r2SCAN predicts that Ru incorporated on the Fe sublattice (next to 8 Co and 6 Fe) in Fe6Co5Pt (P-3m1, #164) (1 of 18 replaced) has a substitutional energy of 0.72 eV.
r2SCAN gives the (11-20) surface of SrZn2F6 (P-31m) (10.6 Å film) an ionization potential (IP) of 7.95 eV.
LDA gives Bi incorporated on the Nb sublattice in A15 Nb3Al (Pm-3n, #223) (1 of 24 replaced) (remark: doubtful: it includes the strain energy of another functional's geometry) a substitutional energy of 0.47 eV.
r2SCAN gives N incorporated on the C sublattice (site 4 of 6) in Sn2Si5C6Ge (R3m, #160) (1 of 18 replaced) a unit cell dimension a of 3.302 Å, a lattice constant c of 58.40 Å, an average nearest-neighbor distance at the 4-coordinate dopant site of 2.072 Å and a change in cell volume per atom of -0.106 %.
PBEsol predicts that Na4AuCoO5 (Cmcm) has a computed max. energy gap near E_F of 0.821 eV and a computed HOMO-LUMO gap of 0.821 eV.
N12 predicts that RuNi2Pt2Pd (I-4m2, #119) (remark: doubtful) has an average volume per atom of 13.3 Å^3/atom.
PET-MAD-S 1.6 (machine-learned potential) gives K2PdS2 (Cmc2_1, #36) an isotropic shear modulus μ (Hill approximation) of 15.41 GPa, a VRH Young's modulus of 40.47 GPa, a Poisson's ratio (Voigt–Reuss–Hill average) of 0.314, a polycrystalline P-wave velocity of 4.127 km s⁻¹, a transverse sound velocity v_t of the polycrystalline aggregate of 2.151 km s⁻¹ and a Debye temperature from elastic constants of 245.7 K.
PBEsol predicts that a (100) thin film of BaRh2GeP (approximately 8 Å thick, with Ru on the outermost Rh sites) has a computed band-gap energy of 0.00 eV.